DFT results

Al6 C3 N2 (R$\bar{3}$m) by HSE (remark: doubtful) => calculated max. energy gap near E$_{F}$ 0.432 eV
(100) Al1 Co3 Ti2 surface (Cmmm), thickness t = 6.2 Å by r²SCAN (remark: doubtful) => N(E) within ~0.2 eV of E$_{F}$ 0.664 states/eV per atom, spin polarization near the Fermi level 2.38 %, highest spin magnetic moment among all atomic sites 1.290 μB